First-principles data

Compound; Case; Functional; Remark; Result
slab model of the monoclinic HfO2 (100) surface (P21/c, free-standing, 3 cation layers); bare surfaces; HSE06 on r²SCAN+rVV10 geometries; "not checked against measurements; it may have no barrier to the lower form; only metastable"; "surface energy (mean of both faces) 2.2 J/m2; energy relative to the bulk monoclinic (P21/c) phase 1225.2 meV per cation; magnitude of the difference between its faces' vacuum levels 1.20 eV"
slab model of the monoclinic ZrO2 (011) surface (P21/c, free-standing, 8 cation layers); with 3 adsorbed HF per face in a 38 Å² surface unit cell; r²SCAN on r²SCAN+rVV10 geometries; not checked against measurements; "surface energy (mean of both faces, relative to the crystal and free HF at 0 K) -1.0 J/m2; energy relative to the bulk monoclinic (P21/c) phase and free HF at 0 K -285.0 meV per cation; energy change from the bare film (per HF taken up, negative if favorable) -2.014 eV"
slab model of the monoclinic Hf0.5Zr0.5O2 (111) surface (P21/c, free-standing, 5 cation layers); Hf and Zr planes interleaved one by one, +1.5% applied biaxial strain, both faces bare; LDA on r²SCAN+rVV10 geometries; not checked against measurements; "surface energy (mean of both faces, relative to the equally strained crystal) 1.6 J/m2; energy relative to the bulk monoclinic (P21/c) phase without strain 543.2 meV per cation; energy of the equally strained crystal that it was cut from relative to the bulk monoclinic (P21/c) phase without strain 30.6 meV per cation; magnitude of the difference between its faces' vacuum levels 0.00 eV"